Simulation summary

Formula  Space group  Case  Method  Remark  Result
rhenium  P6_3/mmc  +2% strain applied along the [0001] axis  PBE  -  density of states within about 0.2 eV of the Fermi level 0.714 states/eV per atom; mean Fermi velocity 5.508 10⁵ m/s; energy relative to the unstrained cell 10.01 meV/atom; uniaxial stress, positive in tension 10.74 GPa
ThBi2  P4/nmm  at 4 GPa  r²SCAN  -  density of states within about 0.2 eV of the Fermi level 0.361 states/eV per atom
ZrScInC  P-6m2  under biaxial strain of -3% in the (10-10) plane, other dimensions fixed  r²SCAN  -  density of states within about 0.2 eV of the Fermi level 0.523 states/eV per atom; energy relative to the unstrained cell 30.29 meV/atom; mean in-plane stress, positive in tension -9.240 GPa
SnSSe  R3m  with the lattice vectors of WSSe  PBE+D3(BJ)  -  density of states within about 0.2 eV of the Fermi level 0.568 states/eV per atom; mean Fermi velocity 7.240 10⁵ m/s
WZrS2Te2  P-6m2  (0001) in-plane biaxial strain of +1.5%  PBE  -  density of states within about 0.2 eV of the Fermi level 0.493 states/eV per atom
CrWN2  P-6m2  (0001) in-plane biaxial strain of -1%  PBE  -  density of states within about 0.2 eV of the Fermi level 0.780 states/eV per atom; mean Fermi velocity 3.546 10⁵ m/s; largest spin moment on one atom 0.000 μB
NbIrCoNi  Pmmm  -  PBEsol  -  density of states within about 0.2 eV of the Fermi level 0.667 states/eV per atom; mean Fermi velocity 2.849 10⁵ m/s; spin polarisation near the Fermi level -40.69 %; largest spin moment on one atom 0.502 μB
NbMo2S3Se3  -  two-dimensional structure, under an in-plane biaxial strain of +2%  GFN1-xTB (tight binding)  -  density of states within about 0.2 eV of the Fermi level 0.723 states/eV per atom; energy relative to the unstrained cell 6.561 meV/atom; mean in-plane stress, positive in tension 1.652 N/m
RuCoPtSi6  Imm2  -  WC  -  density of states within about 0.2 eV of the Fermi level 0.370 states/eV per atom
cadmium tin nitride  P3m1  with the lattice vectors of ZnSnN2  LAK  -  density of states within about 0.2 eV of the Fermi level 0.089 states/eV per atom
MoGeSi  Cmmm  +1.2% strain applied along the [001] axis  optB88-vdW  -  density of states within about 0.2 eV of the Fermi level 0.143 states/eV per atom
Pd6Ge2Si  P-6  (0001) in-plane biaxial strain of +0.5%  BLYP  -  density of states within about 0.2 eV of the Fermi level 0.219 states/eV per atom
aluminum antimonide  Cm  initial space group Cm  r²SCAN  -  density of states within about 0.2 eV of the Fermi level 0.432 states/eV per atom
Pt4Pd2GeSi2  Immm  +1.5% strain applied along the [010] axis  PBE  -  density of states within about 0.2 eV of the Fermi level 0.305 states/eV per atom; energy relative to the unstrained cell 1.267 meV/atom; uniaxial stress, positive in tension 1.651 GPa
tungsten trisulfide  Pm-3m  -  r²SCAN  -  density of states within about 0.2 eV of the Fermi level 0.609 states/eV per atom
CrCoF2Cl2  Cmmm  -  LDA  -  density of states within about 0.2 eV of the Fermi level 0.748 states/eV per atom; spin polarisation near the Fermi level 79.22 %; largest spin moment on one atom 2.941 μB
Fe4Co5Pt  Cmmm  +0.5% strain applied along the [001] axis  LDA  -  density of states within about 0.2 eV of the Fermi level 1.047 states/eV per atom; spin polarisation near the Fermi level -63.08 %; largest spin moment on one atom 2.613 μB
Ti2PbC  P6_3/mmc  (0001) in-plane biaxial strain of -0.75%  PBE  -  density of states within about 0.2 eV of the Fermi level 0.513 states/eV per atom
Zr3MoN4  Cmmm  at p = 3 GPa  PBE+rVV10L  -  density of states within about 0.2 eV of the Fermi level 0.313 states/eV per atom
SrZrPd4Al4  P4mm  -  rev-vdW-DF2  -  density of states within about 0.2 eV of the Fermi level 0.622 states/eV per atom
TiPdCo2Si4  Pm  at p = 8 GPa  r²SCAN  -  density of states within about 0.2 eV of the Fermi level 0.504 states/eV per atom
FeCo2Ni  P4/mmm  -  RPBE  -  density of states within about 0.2 eV of the Fermi level 1.197 states/eV per atom; mean Fermi velocity 2.612 10⁵ m/s; spin polarisation near the Fermi level -75.17 %; largest spin moment on one atom 2.672 μB
Na3Bi2  C2/c  -  vdW-DF-cx  doubtful  density of states within about 0.2 eV of the Fermi level 0.299 states/eV per atom
molybdenum phosphide  P-6m2  -2.4% strain applied along the [0001] axis  RPBE+SOC  -  density of states within about 0.2 eV of the Fermi level 0.413 states/eV per atom; mean Fermi velocity 5.909 10⁵ m/s